Within r2SCAN, AlB₈ (P1̄) is found to have a density of 2.63 g cm⁻³, a formation energy with respect to competing phases of 16 meV/atom, a cohesive energy E_c of 5.93 eV atom⁻¹ and a DOS at E_F of 0.04 per eV per atom.